The (100) face of BiSb₃Te₆ (space group Cm, No. 8) (outermost layer 2 Te, subsurface Sb, from the bulk band edges) was studied in r2SCAN+rVV10, where its IP equals 4.79 eV. The (001) face of AgGe₂PdSr (space group I4̄m2, No. 119) (outermost layer Sr, subsurface Ge and, on the other side, outermost layer Ge, subsurface PdAg) was studied in r2SCAN, where its average surface energy of the two slab faces equals 1.00 J m⁻² and its mean direction-averaged surface stress (tensile positive) equals -0.6 N/m. Within r2SCAN, the (101̄0) face of P₄Ru₆Zr (space group P6̄m2, No. 187) (outermost layer 2 Ru, subsurface P) is found to have an E_vac − E_F of 4.50 eV. Within r2SCAN, the (112̄0) face of H₁₂K₂N₆Sn (space group R3̄, No. 148) (outermost layer H, subsurface H, H, N, H, H, 2 N and H, from the bulk band edges) is found to have a conduction band minimum below the vacuum level of 1.82 eV.